{"compound": "gaseous AuMe3(thf)", "system": "thf: tetrahydrofuran", "method": "PBE0-D3(BJ)", "shortest Au-C distance (centre to ligand) [Å]": 2.007, "longest Au-C distance (centre to ligand) [Å]": 2.102, "Au-O distance (centre to ligand) [Å]": 2.222, "intrinsic atomic orbital charge on the central Au [e]": 0.96, "Bader charge on the central Au [e]": 0.51}
{"compound": "gaseous AuMe(CNMe)⁻", "system": "doublet, anion of: methyl(methyl isocyanide)gold", "method": "ωB97X-D3(BJ)", "shortest Au-C distance (center to ligand) [Å]": 2.022, "longest Au-C distance (center to ligand) [Å]": 2.089, "C-Au-C angle [degrees]": 178}